Simulation summary

- C9H13N5S2 in P-1, triclinic: r2SCAN+rVV10 effective mass of electrons 7.30 mₑ
- Ag3Fe(AsO4)2 in C2/m: r2SCAN+U effective mass of electrons 0.37 mₑ
- Mg30CoCrO32 in P4/mmm: r2SCAN+U effective mass of electrons 45.00 mₑ
- La5CoRe3O16 (lanthanum cobalt rhenium oxide) in P-1, triclinic: r2SCAN+U effective mass of electrons 10.00 mₑ